DFT results

NiAl9 (space group No. 187)
functional: EAM (force field)
elastic constant C44: 19.69 GPa
Poisson's ratio (Hill average): 0.350
longitudinal speed of sound in a polycrystal: 6.202 km/s
transverse speed of sound in a polycrystal: 2.975 km/s
elastic Debye temperature: 392.6 K

TiTe2, sheet
functional: HSE06
remark: doubtful: this k-mesh is coarse for a metal
work function: 4.83 eV

FeCu2 (space group No. 225)
functional: PBEsol
energy of formation: 0.72 eV per atom

ordered Mo0.75W0.25S2 (space group No. 44)
functional: GFN1-xTB (tight binding)
remark: doubtful: it relaxed to a cell whose proportions differ from the given one's by over 8%
volume: 17.6 Å³ per atom

HfCo2 (space group No. 227), in the unit cell of TiCo2
functional: WC
net moment: 0.00 μB per atom

TaWSe4, sheet, under an in-plane biaxial strain of +2.25%
functional: PBEsol
calculated band gap: 0.00 eV

W2Mo2S3Se5 (space group No. 156), -1.6% biaxial strain parallel to (0001)
functional: PET-OMAD-S+D3(BJ) (machine-learned potential)
volume: 17.4 Å³ per atom

Mn (space group No. 229), at p = 3 GPa
functional: PBE
net moment: 0.78 μB per atom

BaSrTi2O6 (space group No. 99), -1.2% uniaxial strain parallel to [100]
functional: RPBE
volume: 13.3 Å³ per atom

ScCdSi (space group No. 187)
functional: PBE
volume: 19.1 Å³ per atom

CuAlO2 (space group No. 123)
functional: r2SCAN+D3(BJ)
remark: doubtful: it includes the strain energy of another functional's geometry
energy of formation: -1.45 eV per atom

ordered Ga1.5Al0.5O3 (space group No. 8), -1% uniaxial strain parallel to [010]
functional: GFN1-xTB (tight binding)
energy relative to the unstrained cell: 0.624 meV/atom
uniaxial stress, positive in tension: -1.798 GPa

TlNbGe2 (space group No. 186)
functional: PET-MAD-S 1.6 (machine-learned potential)
remark: doubtful: it relaxed to a cell whose proportions differ from the given one's by over 8%
energy of formation: 0.37 eV per atom

YHfCoNi (space group No. 26), +1.6% uniaxial strain parallel to [100]
functional: PBE
volume: 17.8 Å³ per atom

Ba2VRuO6 (space group Fmmm)
functional: PBE+U
volume: 12.9 Å³ per atom

Ru2Rh3CoAl6 (space group No. 47)
functional: PBE
density of states within about 0.4 eV of the Fermi level: 0.332 states/eV per atom

MnPtPdNi (space group No. 47), +3.6% [001]/[100] shear strain
functional: PW91
net moment: 1.24 μB per atom

2H-WSe2, -2% biaxial strain parallel to (0001)
functional: PBE+D3(BJ)
lattice constant a: 3.215 Å
lattice constant c: 12.89 Å
density: 9.836 g/cm³
mean distance to the nearest neighbour: 2.525 Å
shortest distance from Se to its first shell of neighbours: 2.525 Å
longest distance from Se to its first shell of neighbours: 2.525 Å
measured: unstrained WSe2 (2H, P63/mmc): a = 3.282, c = 12.937 Å, density 9.4 g/cm³

Ti7NbN8 (space group C2/m), -2% uniaxial strain along [100]
functional: PET-OMAD-S (machine-learned potential)
energy relative to the unstrained cell: 3.688 meV/atom
uniaxial stress, positive in tension: -6.198 GPa

NiAs-type SnCu (space group No. 194)
functional: r2SCAN+D3(BJ)
calculated band gap: 0.00 eV

NiSi2 (space group No. 225)
functional: PBEsol
density of states within about 0.2 eV of the Fermi level: 0.298 states/eV per atom
mean Fermi velocity: 6.649 10⁵ m/s
shear modulus (Hill average): 52.17 GPa
Young's modulus (Hill average): 141.0 GPa
elastic constant C11: 198.0 GPa
elastic constant C12: 138.2 GPa

TaNbN2 (space group C2)
functional: MACE-MPA-0 (machine-learned potential)
bulk modulus: 408 GPa

α-MnTe (space group P63/mmc), -2% biaxial strain in the (0001) plane
functional: LDA
mean Fermi velocity: 3.178 10⁵ m/s
largest spin moment on one atom: 4.012 μB
measured: unstrained MnTe (NiAs type, P63/mmc): ordered moment 5 μB (for Mn)

InGaP2 (space group Pmn21)
functional: MACE-MPA-0+D3(BJ) (machine-learned potential)
volume: 23.0 Å³ per atom